Calculated properties

At the DFT (PBEsol) level, ZnCuPdLa (R3m) shows a bulk modulus K of 83 GPa. According to hybrid DFT (HSE06), Ga2InYN4 (I-4) ((001) plane strained biaxially by -3.6%) has a calculated E_g (direct) of 2.755 eV. At the DFT (PBEsol) level, LuCsO2 (P63/mmc) (at the lattice parameters of RbLuO2) shows a static k value of 15. According to r²SCAN+D3(BJ), Sc4Se3SCl4 (Fmm2) ((001) plane strained biaxially by -1%) has a largest S–ligand distance in the first coordination shell of 2.583 Å and an ε_⊥ (normal to the (001) plane) of 0.608 %. According to BEEF-vdW, GaB2N2As (P3m1) has a N(E) within ~0.4 eV of E_F of 0.184 states/eV per atom. According to hybrid DFT (HSE06), Hf2Se (P63/mmc) (remark: without LO-TO splitting) has a top zone-centre optical mode of 218 1/cm. According to MACE-MPA-0 (machine-learned potential), MoNbZr (I4mm) has a C44 of 14.07 GPa, a ν_VRH of 0.409, a longitudinal sound velocity v_l (polycrystalline) of 4.796 km s⁻¹, a transverse elastic wave velocity in the polycrystal of 1.882 km s⁻¹ and a Debye temperature (elastic) of 238.6 K. At the hybrid DFT (HSE06) level, Ca2SeTe (R3m) shows a calculated E_g (direct) of 3.376 eV. At the DFT (PBEsol) level, Cu2Cs2Cl2IBr (Amm2) (+4.5% [001] uniaxial strain) shows a strain energy of 2.825 meV/atom and a σ (uniaxial, tension positive) of 0.656 GPa. According to DFT (PBEsol), HgGaAlSe4 (I-4) has a formation energy per atom of -0.6 eV atom⁻¹. At the DFT (r2SCAN) level, calcite-type ScBO3 shows a C44 of 82.67 GPa, a highest Γ-point phonon frequency of the simulation cell of 1221 1/cm, a ν_VRH of 0.290, a longitudinal sound velocity v_l (polycrystalline) of 9.223 km s⁻¹, a transverse elastic wave velocity in the polycrystal of 5.018 km s⁻¹ and a Debye temperature (elastic) of 771.4 K. According to DFT (PBEsol), AgHf4N2S (P-6m2) has a softest optical mode frequency at q = 0 (negative if unstable) of 59.35 1/cm, an e-ph resistivity at 300 K (I ∥ ab) of 32.81 μΩ-cm, a phonon-induced electrical resistivity in the c direction at 300 K of 79.25 μΩ-cm, an electron-phonon coupling strength λ of 0.524 and a 300 K electron mean free path of 4.271 nm.